Calculations on a B atom occupying a N lattice site (B_N) in AlN (charge state -2) with r2SCAN + T-matrix (remark: not checked against measurements; the defect's scattering is probably a little low; a weak resonance can come from the cell's size; the change in the bonds probably reaches beyond the atoms calculated) yield a resonant phonon-scattering frequency of 3.1 THz. Calculations on a Cu atom occupying a Si lattice site (Cu_Si) in 3C-SiC (neutral defect with 3 unpaired electrons) with PBEsol (partly with r2SCAN force constants) + T-matrix (remark: not checked against measurements; leaves out scattering by the defect's spin or reorientation; from a small supercell, whose images affect the defect strongly) yield a resonant phonon-scattering frequency of 5.0 THz. Calculations on a Cl atom occupying an As lattice site (Cl_As) in GaAs (charge state +2) with HSE06 (partly with r2SCAN force constants) + T-matrix (remark: not checked against measurements; the defect's scattering is probably a little low; a weak resonance can come from the cell's size; rough, as a distortion around the defect is nearly unstable) yield a resonant phonon-scattering frequency of 1.4 THz. Calculations on Ti on C's site in C (space group Fd-3m) (neutral) with PBEsol (partly with r2SCAN force constants) + T-matrix (remark: not checked against measurements; from a small supercell, whose images affect the defect strongly) yield a resonant phonon-scattering frequency of 7.7 THz. Calculations on a Cl atom occupying a N lattice site (Cl_N) in GaN (charge state +2) with r2SCAN + T-matrix (remark: not checked against measurements; the defect's scattering is probably a little low; a weak resonance can come from the cell's size) yield a resonant phonon-scattering frequency of 3.2 THz. Calculations on a Hf atom occupying a B lattice site (Hf_B) in BN (space group F-43m, no. 216) (charge state +1) with r2SCAN + T-matrix (remark: not checked against measurements; the defect's scattering is probably a little low; a weak resonance can come from the cell's size) yield a resonant phonon-scattering frequency of 3.6 THz. With PBEsol (partly with r2SCAN force constants) + T-matrix, we obtain for a Sn atom occupying an Al lattice site (Sn_Al) in alpha-Al2O3 (charge state -1) (remark: not checked against measurements; the defect's scattering is probably a little low; a weak resonance can come from the cell's size) a resonant phonon-scattering frequency of 3.3 THz. With r2SCAN + T-matrix, we obtain for interstitial H in diamond cubic Si (space group Fd-3m) (charge +1) (remark: not checked against measurements; rough, as an atom is too loosely held to be harmonic) a resonant phonon-scattering frequency of 3.0 THz. With HSE06 (partly with r2SCAN force constants) + T-matrix, we obtain for a Ga atom occupying a Mg lattice site (Ga_Mg) in MgO (charge state +1) (remark: not checked against measurements; the defect's scattering is probably a little low; a weak resonance can come from the cell's size) a resonant phonon-scattering frequency of 5.5 THz. Calculations on a C atom occupying a Zn lattice site (C_Zn) in ZnO (charge state +2, C relaxed off-center) with HSE06 (partly with r2SCAN force constants) + T-matrix (remark: not checked against measurements; the defect's scattering is probably a little low; a weak resonance can come from the cell's size; rough, as an atom is too loosely held to be harmonic) yield a resonant phonon-scattering frequency of 1.2 THz. With PBEsol (partly with r2SCAN force constants) + T-matrix, we obtain for Zn at an interstitial site (Zn_i) in AlAs (charge state +2) (remark: not checked against measurements; the defect's scattering is probably a little low; a weak resonance can come from the cell's size) a resonant phonon-scattering frequency of 4.3 THz. With r2SCAN + T-matrix, we obtain for Si on Zn's site in ZnInGaO4 (space group R3m) (ordered model, charge +2) (remark: not checked against measurements; the defect's scattering is probably a little low; a weak resonance can come from the cell's size; the real, disordered material conducts heat much less well) a resonant phonon-scattering frequency of 2.1 THz. With HSE06 (partly with r2SCAN force constants) + T-matrix, we obtain for Li on Ge's site in diamond-cubic Ge (space group Fd-3m) (charge -1, 2 unpaired electrons) (remark: not checked against measurements; leaves out scattering by the defect's spin or reorientation; rough, as its electronic state depends on the k-points; rough, as an atom is too loosely held to be harmonic) a resonant phonon-scattering frequency of 1.2 THz. Calculations on Sb on B's site in cubic BAs (space group F-43m) (charge +1, 1 unpaired electron) with PBEsol (partly with r2SCAN force constants) + T-matrix (remark: not checked against measurements; leaves out scattering by the defect's spin or reorientation; from a small supercell, whose images affect the defect strongly) yield a resonant phonon-scattering frequency of 1.8 THz. With r2SCAN + T-matrix, we obtain for a Sb atom occupying an Al lattice site (Sb_Al) in zinc-blende AlP (uncharged) (remark: not checked against measurements) a resonant phonon-scattering frequency of 1.5 THz. Calculations on Si on In's site in zinc-blende InAs (space group F-43m) (charge +1) with r2SCAN + T-matrix (remark: not checked against measurements; the defect's scattering is probably a little low; a weak resonance can come from the cell's size; the host's gap nearly or wholly closes in this functional) yield a resonant phonon-scattering frequency of 2.5 THz.